- HfZrO<sub>4</sub> (HZO) (Pc), Sb atom occupying a Hf lattice site (Sb<sub>Hf</sub>), spin magnetic moments of 1 and 0 μB in charge states -2 and -3, respectively, metastable in charge state -2: HISS (remark: one charge is never the lowest (negative U); the same atoms are lower as another defect; such values missed their lab check) vertical electron photoionization energy of the defect in charge state -3 2.43 eV
- anatase titanium dioxide, Mg atom occupying a Ti lattice site (Mg<sub>Ti</sub>), net magnetization 2 μB (q = +2), 1 μB (q = +1): r²SCAN (remark: the same atoms are lower as another defect; one charge would lose its carrier to a band; the host also self-traps holes; such energies were too low in their lab check) optical ionization energy (vertical) for hole detrapping from charge +2 0.99 eV